Calculated properties

Sc on Hf's site next to W on Hf's site in monoclinic HfO2 (P21/c) (charge +2, spin 1/2, about C1 symmetry, nucleus: Sc with 7 O at 2.09 to 2.30 Å, part of the defect, 2.18 Å from the atom with the most spin) was studied in PBEsol on HSE06 geometries, where its net unpaired spin inside the atomic Voronoi polyhedron equals -0.006 electrons.
Within r2SCAN on HSE06 geometries, the point defect Rh$_\text{Si}$ in 4H-silicon carbide (4H polytype, charge -1, spin 1, on the hexagonal site of Si, about Cs symmetry, nucleus: C with 3 Si at 1.83 Å and 1 Rh at 2.08 Å, 2.08 Å from the atom with the most spin) (remark: the ground state is unsure) is found to have a net unpaired spin inside the atomic Voronoi polyhedron of 0.182 electrons.